When S replacing Al at the coincidence heterointerface of Al3Sc(111) and the Ta-terminated (0001) face of WC-prototype TaN (one solute atom per 0.87 nm², matched at 1:4 surface cells, rotated by 0°, TaN strained by -1.6% and -1.6%) is calculated with DFT-r2SCAN (remark: this method missed its lab check; an idealized interface, with no sites tried inside the TaN; the host has moments that may be an artifact; the conductor would break within itself first), the Rice-Wang change in the work of separation per solute atom (negative if embrittling) (solute on the Al3Sc fracture surface) is -1.57 eV and the change in the work of separation per area (solute on the Al3Sc fracture surface) is -0.29 J/m².